* Hf3TaO [R-3m]: AM05 density of electronic states g(E) within roughly 0.4 eV on either side of the Fermi level 0.644 states/eV per atom
* Sc2SbTe [P4/mmm], (110) facet, 5.8 Å thin film: r²SCAN density of electronic states g(E) within roughly 0.2 eV on either side of the Fermi level 0.613 states/eV per atom
* RuCu3Zn4 [P4/mmm], point defect V_Ru[0], 32-atom supercell, referenced to the pure elements: r²SCAN formation energy 0.49 eV
* Sn2HgS3 [I4/mmm], (110) surface, 11.5 Å film: vdW-DF-cx (remark: doubtful: it includes the strain energy of another functional's geometry) surface energy 0.36 J m⁻²
* Mg2GeO4 [Pbam]: HSE06 formation energy per atom -2.34 eV atom⁻¹
* Sr3NBi [Pm-3m], P substituting for N, 1 in 7: r²SCAN+D3(BJ)-ATM substitution energy 0.17 eV
* Rb2CdF4 [I4/mmm], (001) facet, 13.8 Å thin film: HSE06 E_vac − E_CBM 1.18 eV
* Tl2RuCl2Br4 [C2/m], (110) facet, 5.7 Å thin film: r²SCAN magnetic moment per atom 0.22 μ_B/atom
* NbNi2Al5 [I4/mmm], (100) surface, 9.8 Å film: r²SCAN workfunction 4.51 eV
* Hf2NbGa [P4/mmm], (110) facet, 7.3 Å thin film: BEEF-vdW workfunction 4.54 eV
* Sr2PdAg3Ga4 [P-4m2]: PBEsol+DMFT largest local d moment surviving at long times in the paramagnet 0.006 μB, largest instantaneous d-shell magnetic moment 0.667 μB, quasiparticle mass enhancement factor m*/mb 1.002
* Ta2Ir2AlSb [I-42d], (110) surface, 6.4 Å film: GGA-PBEsol surface energy 2.37 J m⁻²
* HfTiSn [P6_3/mmc]: optB88-vdW (remark: doubtful: it includes the strain energy of another functional's geometry) energy relative to the composition-weighted average of Ti2Sn and Hf2Sn in their P63/mmc forms 78.66 meV/atom
* CdI2 [P-3m1], 2D sheet, 3-layer slab: r²SCAN+D3(BJ) energy of cleavage 0.21 J m⁻²
* RuRhAl2 [P4/mmm]: SG4 Debye temperature ΘD from the average sound velocity 543.7 K
* Mg3V2O8 [Cmce], point defect Pt_V, site fraction 1/4: MN15-L total spin magnetic moment of the cell 1 μB, maximum local spin moment 0.439 μB